DFT results

According to DFT-PBEsol, a (112̄0)-oriented surface of niobium monophosphide (#187) (6.7 Å thick layer) (remark: doubtful: it includes the strain energy of another functional's geometry) has a surface energy of 2.61 J/m2.